With r²SCAN+rVV10, we obtain for Li3VO4·8H2O (Pc, monoclinic) a mean Bader charge (Li) of 0.90 e, a mean Bader charge (V) of 2.26 e, a mean Bader charge (O) of -1.26 e and a mean Bader charge (H) of 0.64 e.

Calculations on spinel CdSc2Se4 with r²SCAN+rVV10 shifted to the HSE06 gap yield a refractive index at long wavelengths of 2.69, an electronic permittivity of 7.24, a refractive index at 589 nm of 2.97, an onset of direct absorption at 1 per μm of 1.47 eV, a computed onset above band gap of 0.12 eV and an onset of direct absorption at 10 per μm of 2.95 eV.

With r²SCAN+rVV10, we obtain for C22H14Cl2O (Pc) an energy above hull of 233 meV/atom, a cohesive energy of 5.33 eV/atom and a density of 1.48 g/cm³.

Calculations on β-K2SO4-type barium orthosilicate with r2SCAN meta-GGA yield a field gradient Vzz (Si) of 0.93 ×10²¹ V/m² and a field gradient's asymmetry (Si) of 0.69.

Calculations on NpTa3O10 (Fddd, orthorhombic) with r2SCAN meta-GGA yield a computed band gap of 1.80 eV.

With r2SCAN meta-GGA, we obtain for V14WFe (Cmmm) a magnetisation of 0.11 T and a spin polarisation at Fermi level of -7 %.

Calculations on ScMo2AlC2 (P63/mmc) with r2SCAN meta-GGA yield a quadrupole coupling size (Mo) of 0.278 MHz, a highest NQR line (Mo) of 0.083 MHz, a field gradient Vzz (Al) of -3.77 ×10²¹ V/m², a field gradient's asymmetry (Al) of 0.00, a quadrupole coupling size (Al) of 13.4 MHz and a highest NQR line (Al) of 4.01 MHz.

Calculations on HfCuAu (I4mm, tetragonal) with r2SCAN meta-GGA yield a permittivity at 633 nm (ε1) of 9.2 and a permittivity at 633 nm (ε2) of 18.

With r²SCAN+rVV10, we obtain for C28H26N4O6 (P-1, triclinic) an electron mass (at 2° from a) of 1.5 m_e and an electron mass (at 4° from the normal to the ab plane) of 18 m_e.

Calculations on Ir2InB2 (I4/mmm, tetragonal) with r2SCAN meta-GGA yield a states at the Fermi level of 0.34 per eV per atom.

Calculations on La2YAuTe5 (Cmc21, orthorhombic) with r²SCAN+rVV10 shifted to the HSE06 gap yield a refractive index at 589 nm (along a) of 3.91, a refractive index at 589 nm (along b) of 3.97 and a refractive index at 589 nm (along c) of 4.06.

Calculations on Pt9GaAl2 (P4/mmm, tetragonal) with r2SCAN meta-GGA yield an interband ε2 (0.5 eV) of 16, an interband ε2 (0.75 eV) of 18, an interband ε2 (1 eV) of 23, an interband ε2 (1.25 eV) of 27, an interband ε2 (1.5 eV) of 24 and an interband ε2 (2 eV) of 41.

With r2SCAN meta-GGA, we obtain for Pt3Sn2 (Cmcm, orthorhombic) an absorption of a small sphere in water (400 to 700 nm) of 15 μm²/μm³ and an absorption of a small sphere in water (700 to 1350 nm) of 5.3 μm²/μm³.

With r2SCAN meta-GGA, we obtain for CoNi9Cu2 (P4/mmm, tetragonal) a formation energy of 0.03 eV per atom.

Calculations on Ba2CoIr3O12 (C2/m, monoclinic) with r²SCAN+U yield a sizes of spin moments (with spin-orbit coupling, Co) of 1.12 μB.

With r²SCAN+rVV10, we obtain for La5AgTe4 (Immm, orthorhombic) a states at the Fermi level per eV per atom of its element (Ag 4d) of 0.064, a states at the Fermi level per eV per atom of its element (La 5d) of 0.91, a states at the Fermi level per eV per atom of its element (La 4f) of 0.13, a states at the Fermi level per eV per atom of its element (Te 5s) of 0.006 and a states at the Fermi level per eV per atom of its element (Te 5p) of 0.067.